DFT results

formula, space group, system, measured, method, remark, result
Pd2PtZn2O8, C2/m, -, -, DFT-PBEsol, -, formation energy referenced to the C2/m phases of Pd3Zn2O8 and Pt3Zn2O8 -1.342 meV atom⁻¹
Pd2SbTe3, P-3, "Sb-site Bi, substituted fraction x = 1/6", -, DFT-r2SCAN, -, a-axis length 8.140 angstrom; unit cell dimension c 5.181 angstrom; average of the 3 shortest interatomic distances from the doping site 2.832 angstrom; relative change in mean atomic volume 0.623 %
Ba2SnGe, P21/m, "neutral Ba vacancy (next to 8 Ba, 3 Ge and 4 Sn), 32-atom cell, from the pure elements", -, r2SCAN+SOC, doubtful: it includes the strain energy of another functional's geometry, defect formation enthalpy ΔH_f 2.25 eV
HfNbN2, P-6m2, "N-site B (next to 3 Hf and 3 Nb), substituted fraction x = 1/24", -, r2SCAN+SOC, -, electronic DOS in a window of about ±0.4 eV centered on the Fermi energy 0.271 states/eV per atom
PbClI(100), P4/nmm, 7.1 Å thick film, -, DFT-PBEsol, -, calculated lowest direct bandgap 2.579 eV
SmRhO3(001), Pnma, 5.3 Å thick film, -, DFT-PBEsol, -, calculated bandgap energy 0.00 eV
Ba2PbCaSe3S, P1, -, -, r2SCAN+rVV10, -, calculated bandgap energy 2.31 eV
akimotoite (magnesium metasilicate), -, "O-site H, substituted fraction x = 1/42", "undoped MgSiO3 (enstatite, Pbca): band gap 8.8 eV (300 K, normal-incidence specular reflectance)", HSE06+SOC, -, calculated widest band gap in the vicinity of the Fermi level 4.690 eV; calculated energy of the lowest unoccupied state relative to the highest occupied state 2.487 eV; total spin magnetic moment of the cell 1 μB; maximum atom-resolved spin moment 0.165 μB; magnitude of the largest atomic orbital magnetic moment 0.000 μB
PtPd2Te3Se3, P3m1, -, -, DFT-r2SCAN, -, heat of formation -0.36 eV per atom
NbW4, C2/m, "(100) surface, 13.0 Å film", -, HSE03, -, electronic DOS in a window of about ±0.2 eV centered on the Fermi energy 0.487 states/eV per atom
Sr2ZnAsBi, P-1, "Ca substituting for Sr (3-fold site), 1 in 12", -, DFT-r2SCAN, -, substitution energy E_sub 0.20 eV
In2AlSb3, Imm2, "(010) surface, 6.8 Å film", -, DFT-PBEsol, -, surface energy 0.49 J/m^2
TiMoAl6, P4/mmm, "neutral vacancy on the Ti sublattice, supercell size: 32 atoms", -, HSE12s, -, electronic DOS in a window of about ±0.4 eV centered on the Fermi energy 0.253 states/eV per atom
Mg3Y3IrAgCu, P3, -, -, DFT-PBEsol, -, electronic DOS in a window of about ±0.4 eV centered on the Fermi energy 0.757 states/eV per atom
SnZrBr6, C2/m, -, -, r2SCAN+D3(BJ), -, volume 33.1 A^3/atom
WRhPt, Imm2, "(100) surface, 5.5 Å film", -, DFT-r2SCAN, -, electronic DOS in a window of about ±0.2 eV centered on the Fermi energy 0.723 states/eV per atom
Cs2NiBr5, I4mm, "(100) surface, 7.5 Å film", -, DFT-PBEsol, -, surface energy 0.12 J/m^2
La2Ir4AsP3, P-4m2, "As-site Si, substituted fraction x = 1/4", -, PET-MAD-S 1.6 (machine-learned potential), -, substitution energy E_sub -0.69 eV
RbNaHgF6, P312, -, -, DFT-r2SCAN, -, a-axis length 5.833 angstrom; unit cell dimension c 5.912 angstrom
Hg4Sr3ZnO8, R-3m, -, -, DFT-HSE06, -, ρ 7.063 g/cm3; average nearest-neighbor distance 2.067 angstrom; a-axis length 7.407 angstrom; unit cell dimension c 18.68 angstrom; average distance from Zn to its 6 nearest neighbors 2.253 angstrom; average distance from Sr to its 6 nearest neighbors 2.500 angstrom
silver tricyanomethanide, Cm, "Ag-site Mg, substituted fraction x = 1/4", -, OFR2, doubtful, total spin magnetic moment of the cell 0.333 μB; maximum atom-resolved spin moment 0.041 μB
Hf3Zr2C4N, R-3m, -, -, DFT-r2SCAN, -, electronic DOS in a window of about ±0.4 eV centered on the Fermi energy 0.158 states/eV per atom
MnFe5Ni4, P4mm, -, -, DFT-PBEsol, -, single-crystal elastic constant C13 151.3 GPa; single-crystal elastic constant C33 347.1 GPa; single-crystal elastic constant C44 118.9 GPa; maximum atom-resolved spin moment 2.527 μB; Poisson's ratio from the Hill-averaged bulk and shear moduli 0.316; polycrystalline longitudinal sound velocity 6.031 km/s
Hf3Sn2Se5Te5, P1, "neutral vacancy on the Te sublattice (site 3 of 5), supercell size: 30 atoms, reference: pure elements", -, MACE-MPA-0 (machine-learned potential), doubtful: it includes the strain energy of another functional's geometry, defect formation enthalpy ΔH_f 1.79 eV